tetragonal Ca₄ScZn₅(100) surface in P4/mmm, no. 123, Ca₄Sc-terminated, with 5 Zn beneath and, on the other side, terminated by 5 Zn, with Ca₄Sc beneath by DFT-r2SCAN → mean specific surface energy 1.03 J/m², azimuthally averaged mean surface stress (tensile > 0) 0.5 N/m
tetragonal Ti₂Co₂Ir₂GaAl(100) surface in P4̄m2, no. 115, TiCoIrAl-terminated, with TiCoIrGa beneath and, on the other side, TiCoIrGa-terminated, with TiCoIrAl beneath by DFT-r2SCAN → mean specific surface energy 2.31 J/m², azimuthally averaged mean surface stress (tensile > 0) 3.3 N/m
hexagonal LaMg₂(0001) surface in P6₃/mmc, no. 194, La-terminated, with Mg beneath and, on the other side, terminated by 3 Mg, with La beneath by DFT-r2SCAN → mean specific surface energy 0.88 J/m², azimuthally averaged mean surface stress (tensile > 0) 0.6 N/m
tetragonal U₄Al₇Si₅(001) surface in I4/mmm, no. 139, terminated by 4 Al, with 4 Al beneath and, on the other side, Si-terminated, with 3 Al beneath by DFT-r2SCAN → mean specific surface energy 1.50 J/m², azimuthally averaged mean surface stress (tensile > 0) 0.7 N/m
monoclinic V₃S₄(100) surface in C2/m, no. 12, S-terminated, with V beneath by DFT-r2SCAN → mean specific surface energy 1.35 J/m², azimuthally averaged mean surface stress (tensile > 0) 0.1 N/m
cubic MgCu₄Sn(111) surface in F4̄3m, no. 216, Sn-terminated, with Cu beneath and, on the other side, terminated by 3 Cu, with Mg beneath by DFT-r2SCAN → mean specific surface energy 1.41 J/m², azimuthally averaged mean surface stress (tensile > 0) 1.5 N/m
cubic CePt₄In(111) surface in F4̄3m, no. 216, terminated by 3 Pt, with In beneath and, on the other side, Ce-terminated, with Pt beneath by DFT-r2SCAN → mean specific surface energy 1.47 J/m², azimuthally averaged mean surface stress (tensile > 0) 1.1 N/m
Dy2Au2In in P4/mbm, (100) surface, ending in In over Au and, on the other side, ending in Au over Dy by DFT-r2SCAN → mean specific surface energy 1.22 J/m², azimuthally averaged mean surface stress (tensile > 0) 1.6 N/m
hexagonal Cr₂P(0001) surface in P6̄2m, no. 189, Cr₃P₂-terminated, with Cr₃P beneath and, on the other side, Cr₃P-terminated, with Cr₃P₂ beneath by DFT-r2SCAN → mean specific surface energy 1.63 J/m², azimuthally averaged mean surface stress (tensile > 0) -1.1 N/m
Ta3S5 in P1, (21-2) surface, ending in TaS5 over 5 Ta and, on the other side, ending in 5 S over 5 Ta by DFT-r2SCAN → mean specific surface energy 1.36 J/m², azimuthally averaged mean surface stress (tensile > 0) 0.5 N/m
AgGaGeO4 in I-4, (110) surface, ending in O over AgGa and, on the other side, ending in O over Ge by DFT-r2SCAN → mean specific surface energy 1.37 J/m², energy of filled surface states above the top of the valence band 0.50 eV, azimuthally averaged mean surface stress (tensile > 0) 0.1 N/m
monoclinic Ta₃VO₈(010) surface in Cm, no. 8, Ta₃VO₈-terminated, with Ta₃VO₈ beneath by DFT-r2SCAN → mean specific surface energy 0.98 J/m², azimuthally averaged mean surface stress (tensile > 0) 0.9 N/m
tetragonal LaNi₂B₂C(001) surface in I4/mmm, no. 139, B-terminated, with 2 Ni beneath and, on the other side, LaC-terminated, with B beneath by DFT-r2SCAN → mean specific surface energy 1.84 J/m², azimuthally averaged mean surface stress (tensile > 0) 2.6 N/m
La6Ge2Te3Se in C2/m, (100) surface, ending in La over TeSe and, on the other side, ending in LaGeTe over La by r²SCAN+rVV10 → mean specific surface energy 0.72 J/m², azimuthally averaged mean surface stress (tensile > 0) 0.9 N/m
HoZrSb in I4/mmm, (103) surface, ending in Zr over Sb and, on the other side, ending in Sb over Ho by r²SCAN+rVV10 → mean specific surface energy 1.62 J/m², azimuthally averaged mean surface stress (tensile > 0) 1.1 N/m
rhombohedral YSc₃(BO₃)₄(101̄1) surface in R32, no. 155, O-terminated, with O and B beneath and, on the other side, terminated by 2 O, with Sc beneath by DFT-r2SCAN → mean specific surface energy 0.92 J/m², energy of filled surface states above the top of the valence band 0.80 eV, azimuthally averaged mean surface stress (tensile > 0) 1.6 N/m